With HISS + transition-state theory with r²SCAN prefactors, we obtain for H interstitial in amorphous Ga-Zn-O (Ga:Zn = 1:1) (realization no. 7 of the 162-atom cell) (remark: a learned potential made the glass; the activation energy is too high, to judge by measurements) a log10 of the defect diffusion coefficient in cm²/s at 100 °C, with the Fermi level at the CBM and trapping at charge -1 of -23.0, a log10 of the defect diffusion coefficient in cm²/s at 200 °C, with the Fermi level at the CBM and trapping at charge -1 of -18.4, a log10 of the defect diffusion coefficient in cm²/s at 300 °C, with the Fermi level at the CBM and trapping at charge -1 of -15.4 and a log10 of the defect diffusion coefficient in cm²/s at 400 °C, with the Fermi level at the CBM and trapping at charge -1 of -13.3.